Simulation summary

Sn2Pb2GeSTe4 [Imm2]; DFT (PBEsol) (remark: doubtful); conduction-band effective mass: 0.19 m_e
Y-Ru-In compound Y3Ru2In [P4/mmm, no. 123], +2% uniaxial strain along [100], other dimensions held; HSEsol; N(E) within ~0.2 eV of E_F: 0.404 states/eV per atom; strain energy E_s: 4.713 meV/atom; longitudinal stress in uniaxial tension (+) or compression (−): 3.631 GPa
Pb-Bi compound Pb7Bi2 [P-31m, no. 162], -1.6% biaxial strain in the (0001) plane; PET-OMAD-S (machine-learned potential); volume per atom: 30 A^3/atom
PbSrTi2O6 (lead strontium titanium oxide) [P4/mmm, no. 123], at 6 GPa; HSE06 hybrid DFT; computed direct band gap: 3.375 eV